MACE-MPA-0 (machine-learned potential) gives Ag₂NiSn (space group F4̄3m) (remark: without LO-TO splitting) a highest zone-center phonon frequency of 149 cm⁻¹.
vdW-DF-C09 gives InGaTe2 (space group I222) (-1.5% biaxial strain in the (001) plane) a volume of 29.1 Å³ per atom.
PBE0 gives PbZrO₂Se (space group P4/mmm) (external pressure of 6 GPa) a calculated smallest direct gap of 2.145 eV.
DFT-PBE predicts that Hf₂Si₂PCl (space group P4mm) has an elastic constant C44 of 80.37 GPa.
DFT-PBEsol gives a two-dimensional crystal of Ga₂In₂SeTe₅ (remark: doubtful) an ionization potential of 4.37 eV.
DFT-PBEsol gives TaW (space group Cmmm) (+3% strain along [100], no Poisson relaxation) a density of states within about 0.2 eV of the Fermi level of 0.744 states/eV per atom, a mean Fermi velocity of 6.334 10⁵ m/s, an energy relative to the unstrained cell of 16.48 meV/atom and a uniaxial stress, positive in tension of 10.65 GPa.
PBE+D3(BJ) gives Sb₂Te₃ (space group R3̄m) (-2% equibiaxial strain in (0001)) a lowest optical phonon at the zone centre (negative if imaginary) of 51.70 cm⁻¹.
DFT-PBE gives Cu2SiO4 (space group I41/amd) (+0.8% biaxial strain in the (001) plane) a strain normal to the (001) plane of -2.675 %.
DFT-PBE predicts that Ga₅AlN₆ (space group P31m) ([112̄0] axis strained uniaxially by -1%) has a mean transverse strain of 0.235 %.
PET-MAD-S 1.6 (machine-learned potential) predicts that CuSbF4 (space group Cmmm) (at 8 GPa) has a volume of 13.5 Å³ per atom.
DFT-PBE gives Ga₄AsSb₃ (space group Amm2) ([010] axis strained uniaxially by +1%) a volume of 28.6 Å³ per atom.
DFT-PBEsol predicts that FePtNi (space group P3m1) (+0.8% equibiaxial strain in (112̄0)) has a volume of 12.7 Å³ per atom.